DFT results

When Ge-O bond breaking by OH⁻(aq) in GeO2 modeled as a GeCl(OH)2-OGeH3 cluster (3 additional explicit water molecules, 1 M etchant, associative mechanism) is calculated with ωB97M-V/SMD//B3LYP-D4 (remark: this method missed its lab check), the electronic energy change on forming the reactant complex from the isolated reactants is -97.6 kJ/mol, the electronic energy of the first saddle point (Ge–O bond making with 2 H transfers) relative to the separated-reactant asymptote is -51.3 kJ/mol, the electronic energy of formation of the first intermediate (adduct) from the isolated reactants is -129.9 kJ/mol, the electronic energy of TS2 (2 H transfers) relative to the separated reactants is -54.5 kJ/mol, the relative electronic energy of the second intermediate (adduct, separated reactants set to zero) is -68.2 kJ/mol and the third-step (Ge–O bond scission) transition-state electronic energy relative to the reactants at infinite separation is -67.1 kJ/mol.
When attack by HF(aq) on the SiON model cluster Si(NHSiH3)2(OH)-OSiH3 with rupture of the Si–O bond (3 additional explicit water molecules, 1 M etchant, associative mechanism) is calculated with ωB97M-V/SMD//B3LYP-D4 (remark: this method missed its lab check), the electronic energy change on forming the reactant complex from the isolated reactants is -26.7 kJ/mol, the electronic energy of the first saddle point (Si–F bond making with 2 H transfers) relative to the separated-reactant asymptote is -12.1 kJ/mol, the electronic energy of formation of the first intermediate (adduct) from the isolated reactants is -37.1 kJ/mol, the ΔE(TS2, H transfer) relative to separated reactants is -25.2 kJ/mol, the relative electronic energy of the second intermediate (adduct, separated reactants set to zero) is -32.1 kJ/mol and the third-step (Si–O bond scission) transition-state electronic energy relative to the reactants at infinite separation is -24.4 kJ/mol.
We ran ωB97M-V/SMD//B3LYP-D4 on the aqueous cleavage of the Si-O bond of Si(OSiH3)F2-OSiH3 (a cluster model of SiO2) by OH⁻ (3 further explicit waters, etchant at 1 mol/L, associative path) (remark: this method missed its lab check) and found that its electronic energy change on forming the reactant complex from the isolated reactants is -35.6 kJ/mol, its ΔE_elec of TS1 (Si–O formation, H transfer) vs. separated reactants is -30.3 kJ/mol, its electronic energy change on forming the intermediate adduct from the isolated reactants is -140.8 kJ/mol, its electronic energy of the silicon–oxygen bond cleavage transition state (TS2) referenced to the infinitely separated reactants is -74.4 kJ/mol and its electronic energy of the post-reaction complex with respect to the separated reactants is -130.2 kJ/mol.
We ran ωB97M-V/SMD//B3LYP-D4 on the cleavage of the Ge–H bond in the germanium cluster model Ge(GeH3)(OH)2–H by HF in aqueous solution (3 additional explicit water molecules, 1 M etchant, associative mechanism) (remark: this method missed its lab check) and found that its electronic energy change on forming the reactant complex from the isolated reactants is -36.0 kJ/mol, its electronic energy of the first saddle point (Ge–F bond making with 2 H transfers) relative to the separated-reactant asymptote is 5.1 kJ/mol, its electronic energy change on forming the intermediate adduct from the isolated reactants is -6.0 kJ/mol, its ΔE_el(TS2, Ge–H cleavage + H transfer) vs. separated reactants is 66.6 kJ/mol and its electronic energy of the post-reaction complex with respect to the separated reactants is -49.8 kJ/mol.
We ran ωB97M-V/SMD//B3LYP-D4 on the aqueous cleavage of the Si-N bond of Si(NH2)3-NH2 (a cluster model of silicon nitride) by F⁻ with NH4⁺ (3 further explicit waters, etchant at 1 mol/L, its parts already together, associative path) (remark: this method missed its lab check) and found that its electronic energy change on forming the reactant complex from the isolated reactants is -48.0 kJ/mol, its relative electronic energy of TS1 (Si–F bond forming, separated reactants = 0) is -15.2 kJ/mol, its electronic energy of formation of the first intermediate (adduct) from the isolated reactants is -79.3 kJ/mol, its relative electronic energy of the second intermediate (adduct, separated reactants set to zero) is -79.2 kJ/mol, its electronic energy of the silicon–nitrogen bond cleavage transition state (TS2) referenced to the infinitely separated reactants is -54.1 kJ/mol and its electronic energy of the post-reaction complex with respect to the separated reactants is -122.5 kJ/mol.
When the breaking of the In-N bond in a cluster model of InN, In(OH)2(H2O)-NHIn(OH)2(H2O), on reaction with F⁻ in the aqueous phase (3 added explicit waters, c(etchant) = 1 mol/L, via initial addition of the new group to the metal) is calculated with ωB97M-V/SMD//B3LYP-D4 (remark: this method missed its lab check; includes the metal's uptake of water; the metal may hold too few waters; forms with a further bridge, which can be much lower, were left out), the electronic energy change on forming the reactant complex from the isolated reactants is -96.6 kJ/mol, the relative electronic energy of TS1 (In–F bond forming, separated reactants = 0) is -80.3 kJ/mol, the INT electronic energy vs. separated reactants (non-water ligand added to metal, target bond unbroken) is -117.2 kJ/mol, the electronic energy of the indium–nitrogen bond cleavage transition state (TS2) referenced to the infinitely separated reactants is -45.0 kJ/mol and the electronic energy of the post-reaction complex with respect to the separated reactants is -87.4 kJ/mol.
We ran ωB97M-V/SMD//B3LYP-D4 on the aqueous cleavage of the Ge-H bond of Ge(GeH3)3-H (a cluster model of germanium) by OH⁻ (3 further explicit waters, etchant at 1 mol/L, direct path with no adduct) (remark: this method missed its lab check) and found that its electronic energy change on forming the reactant complex from the isolated reactants is -24.5 kJ/mol, its electronic energy of the intermediate (bond cleaved, new group on the center) relative to the separated reactants is 59.2 kJ/mol, its ΔE(TS2, H transfer) relative to separated reactants is 72.7 kJ/mol and its electronic energy of the post-reaction complex with respect to the separated reactants is -9.3 kJ/mol.
When attack by H3PO4(aq) on the SiON model cluster Si(NHSiH3)(OSiH3)(OH)-NHSiH3 with rupture of the Si–N bond (3 additional explicit water molecules, 1 M etchant, associative mechanism) is calculated with ωB97M-V/SMD//B3LYP-D4 (remark: this method missed its lab check), the electronic energy change on forming the reactant complex from the isolated reactants is -42.0 kJ/mol, the relative electronic energy of TS1 (Si–O bond forming, separated reactants = 0) is -43.8 kJ/mol, the electronic energy change on forming the intermediate adduct from the isolated reactants is -80.6 kJ/mol, the electronic energy of the silicon–nitrogen bond cleavage transition state (TS2) referenced to the infinitely separated reactants is -58.6 kJ/mol and the electronic energy of the post-reaction complex with respect to the separated reactants is -106.9 kJ/mol.
When acid attack by aqueous H3O⁺ on the silicon nitride model cluster Si(NH2)2(OH)-N(SiH3)2 with hydrolysis of its Si–N bond (3 additional explicit water molecules, 1 M etchant, associative mechanism) is calculated with ωB97M-V/SMD//B3LYP-D4 (remark: this method missed its lab check), the electronic energy change on forming the reactant complex from the isolated reactants is -82.6 kJ/mol, the relative electronic energy of TS1 (Si–O bond forming, separated reactants = 0) is -72.0 kJ/mol, the electronic energy of formation of the first intermediate (adduct) from the isolated reactants is -89.3 kJ/mol, the electronic energy of TS2 (3 H transfers) relative to the separated reactants is -67.2 kJ/mol, the relative electronic energy of the second intermediate (adduct, separated reactants set to zero) is -151.2 kJ/mol and the ΔE_el(TS3, Si–O formation) vs. separated reactants is -123.2 kJ/mol.
We ran ωB97M-V/SMD//B3LYP-D4 on aqueous Si-F bond hydrolysis in the halogen-etched Si model cluster SiH2(SiH3)-F (in neat water with 3 additional explicit waters, associative route) (remark: this method missed its lab check) and found that its electronic energy change on forming the reactant complex from the isolated reactants is -26.1 kJ/mol, its electronic energy of formation of the first intermediate (adduct) from the isolated reactants is -28.8 kJ/mol, its electronic energy of TS2 (2 H transfers) relative to the separated reactants is 16.7 kJ/mol, its relative electronic energy of the second intermediate (adduct, separated reactants set to zero) is 18.7 kJ/mol, its electronic energy of the third transition state relative to the separated reactants (Si-F breaks and 2 H transfers) is 20.2 kJ/mol and its electronic energy of the post-reaction complex with respect to the separated reactants is -9.0 kJ/mol.
When the aqueous cleavage of the Si-C bond of Si(OH)F2-CH3 (a cluster model of a low-k organosilicate) by water (3 further explicit waters, in pure water, associative path) is calculated with ωB97M-V/SMD//B3LYP-D4 (remark: this method missed its lab check), the electronic energy change on forming the reactant complex from the isolated reactants is -27.3 kJ/mol, the relative electronic energy of TS1 (Si–O bond forming, separated reactants = 0) is -4.0 kJ/mol, the electronic energy change on forming the intermediate adduct from the isolated reactants is -16.6 kJ/mol, the electronic energy of transition state 2, where the silicon–carbon bond breaks and 2 hydrogen transfers occur, relative to infinitely separated reactants is 118.9 kJ/mol and the electronic energy of the post-reaction complex with respect to the separated reactants is -107.2 kJ/mol.
We ran ωB97M-V/SMD//B3LYP-D4 on the aqueous cleavage of the Si-O bond of Si(CH3)(OH)2-OSi(OH)3 (a cluster model of a low-k organosilicate) by water (helped by H3PO4) (3 further explicit waters, etchant at 1 mol/L, direct path with no adduct) (remark: this method missed its lab check) and found that its electronic energy change on forming the reactant complex from the isolated reactants is -64.7 kJ/mol, its electronic energy of the transition state relative to the separated reactants (Si-O forms, Si-O breaks and 2 H transfers) is 9.2 kJ/mol and its electronic energy of the post-reaction complex with respect to the separated reactants is -42.3 kJ/mol.